DFT results

Task: estimate the SevenNet-l3i5 (machine-learned potential) result for In2CoSn [P63/mmc].
Answer: lowest optical phonon at the zone centre (negative if imaginary) 26.20 cm⁻¹